{"compound": "Y₃Pd₂ intermetallic", "space_group": "R3̄", "method": "LDA", "magnetization M [μ_B/atom]": 0.00}
{"compound": "YNi₄Ge₂ (yttrium nickel germanide)", "space_group": "P4₂/mnm", "method": "r²SCAN", "magnetization M [μ_B/atom]": 0.00}
{"compound": "F₃HSr", "space_group": "Pnma", "method": "r2SCAN+rVV10", "magnetization M [μ_B/atom]": 0.00}
{"compound": "Sm₃Rh₃Al intermetallic", "space_group": "Cmcm", "method": "r²SCAN", "remark": "4f moments left out", "magnetization M [μ_B/atom]": 0.00}